Calculations on the (11-20) surface of CaLaPd4Ge2 (P-6m2) (6.5 Å film) with DFT (r2SCAN) yield a surface energy γ of 1.08 J/m2.